We ran one-shot HSE06 on r2SCAN+rVV10 orbitals and geometries on a Pca2_1 Hf0.5Zr0.5O2 (111) slab in vacuum (3 cation layers) (polarization along the c axis, alternating Hf/Zr layers, per 45 Å² surface cell: 4 adsorbed H2O per side, 1 H⁺ moved from the positive to the negative side) (remark: not checked against measurements; some molecules are loosely bound and turn easily; sensitive to the arrangement of H) and found that its shift in bulk-based ionization potential from the bare-slab value (averaged over both surfaces) is -1.57 eV.